DFT results

At the r²SCAN+rVV10 level, atomic Cl adsorbed on bare θ-TaN(0001), ending in Ta (coverage 1.12 per nm²) (remark: the surface is metastable, as it has a lower form) shows a shortest bond from adsorbate Cl to surface Ta of 2.51 Å.
According to rev-vdW-DF2, AlCl3 adsorbed on bare TaC(100) (coverage 0.78 per nm², intact) has a shortest bond from adsorbate Cl to surface Ta of 2.68 Å.
According to r²SCAN+rVV10, Si2Cl6 on clean Ta(110) (coverage 0.81 per nm², intact) (remark: at best metastable, as a reacted form is lower in r2SCAN+rVV10) has a shortest bond from adsorbate Cl to surface Ta of 2.83 Å, a largest Δd(Si-Cl) on adsorption of 0.044 Å and a largest Δr(Si–Si) upon adsorption of 0.036 Å.